Simulation summary

Formula	Space group	Case	Method	Remark	Defect formation energy [eV]
tetragonal MoHfO4	I4_1/amd	point defect Xe_i^{0}, 24-atom host supercell, chemical potentials taken from the elemental phases	DFT-PBEsol	-	9.90
trigonal RbGeSbBr6	P312	point defect V_Br^{0}, 27-atom host supercell, chemical potentials taken from the elemental phases	DFT-PBEsol	-	2.19
tetragonal Pd5Sr2P2	P4/mmm	point defect V_Sr^{0} (12-fold site), 36-atom host supercell, chemical potentials taken from the elemental phases	DFT-PBEsol	-	3.31
anti-B-sesquioxide-type Mg3N2	C2/m	neutral N vacancy (site 2 of 3), 45-atom cell, Mg-rich	DFT-PBEsol	doubtful	1.93